With r2SCAN meta-GGA, we obtain for Mg2InVO6 (space group No. 146) (remark: signs depend on the cell's orientation) a piezoelectric coefficient e11 of -0.69 C m⁻², a piezoelectric coefficient e14 of 0.28 C m⁻², a piezoelectric coefficient e15 of 1.57 C m⁻², a piezoelectric coefficient e22 of 0.59 C m⁻², a piezoelectric coefficient e31 of 0.99 C m⁻² and a piezoelectric coefficient e33 of 1.24 C m⁻².
Calculations on AgAlTe2 (space group No. 122) with r2SCAN+rVV10 and r2SCAN (remark: signs depend on the cell's orientation) yield a piezoelectric coefficient e14 of 0.13 C m⁻² and a piezoelectric coefficient e36 of 0.01 C m⁻².